BEEF-vdW predicts that Hf2Mo (space group P-3m1, #164) has a density of states within about 0.2 eV of the Fermi level of 1.229 states/eV per atom, a shear modulus (Hill average) of 40.31 GPa, a Young's modulus (Hill average) of 110.3 GPa, an elastic constant C11 of 199.9 GPa, an elastic constant C12 of 136.9 GPa and an elastic constant C13 of 91.84 GPa.
PBEsol gives Hf2Nb2CN3 (space group P-3m1, #164) a density of states within about 0.2 eV of the Fermi level of 0.327 states/eV per atom, a shear modulus (Hill average) of 163.8 GPa, a Young's modulus (Hill average) of 414.0 GPa, an elastic constant C11 of 535.0 GPa, an elastic constant C12 of 179.1 GPa and an elastic constant C13 of 154.0 GPa.
r2SCAN predicts that ZrMoN (space group P4/nmm, #129) (ε = +1% along [110], all other strain components zero) has a density of states within about 0.2 eV of the Fermi level of 0.400 states/eV per atom, a Drude plasma energy (mean over directions) of 4.981 eV, a resistivity times mean free path, ρλ (mean over directions) of 12.57 10⁻¹⁶ Ω m², an energy relative to the unstrained cell of 1.899 meV/atom and a uniaxial stress, positive in tension of 4.621 GPa.
rMS-RPBEl gives In5N3As2 (space group R-3m, #166) a density of states within about 0.2 eV of the Fermi level of 0.273 states/eV per atom.
BEEF-vdW gives MoRu3Al2 (space group Cmmm, #65) a density of states within about 0.2 eV of the Fermi level of 0.384 states/eV per atom.
PBEsol gives Mn2P (space group P4/nmm, #129) (fixed Mn2As cell) a density of states within about 0.2 eV of the Fermi level of 0.599 states/eV per atom, a spin polarisation near the Fermi level of -37.36 % and a largest spin moment on one atom of 3.018 μB. Experimentally, unstrained Mn2P (hexagonal, P-62m) has an ordered moment of 0.02 μB (for Mn, 4.2 K, Mn I site).
HSE06 predicts that Zr4CdGa (space group I422, #97) has a density of states within about 0.2 eV of the Fermi level of 0.649 states/eV per atom, a shear modulus (Hill average) of 45.66 GPa, a Young's modulus (Hill average) of 119.5 GPa, an elastic constant C11 of 162.9 GPa, an elastic constant C12 of 64.82 GPa and an elastic constant C13 of 85.49 GPa.
OFR2 gives V4GaSnC2 (space group P-6m2, #187) a density of states within about 0.2 eV of the Fermi level of 0.624 states/eV per atom.
LDA predicts that ordered Zn0.5Mg0.5 (space group R-3m, #166) has a density of states within about 0.2 eV of the Fermi level of 0.404 states/eV per atom.
PBEsol predicts that Ti3HfC3N (space group Amm2, #38) (fixed Ti3NbC3N cell) has a density of states within about 0.2 eV of the Fermi level of 0.226 states/eV per atom.
PBEsol predicts that Ti3B2 (space group P4/mbm, #127) has a density of states within about 0.2 eV of the Fermi level of 1.094 states/eV per atom.
PBEsol predicts that YZn2Ga2 (space group I4/mmm, #139) (P = 3 GPa) has a density of states within about 0.2 eV of the Fermi level of 0.237 states/eV per atom.